DFT results

Within HSE06, interstitial Ta in diamond cubic Si [Fd-3m] (charge +1, spin 1, about C3v symmetry, nucleus: Si with 4 Si at 2.35 to 2.44 Å and 1 Ta at 2.75 Å, 2.75 Å from the atom with the most spin, mean of 3 alike) (remark: the ground state is unsure; sensitive to the k-mesh; the isotropic part lacks core polarization) is found to have a ²⁹Si HFC Axx (principal value of smallest magnitude) of 2.50 MHz, a ²⁹Si principal hyperfine coupling constant (intermediate in magnitude) of 3.15 MHz and a largest-magnitude principal value of the ²⁹Si hyperfine tensor of -19.4 MHz.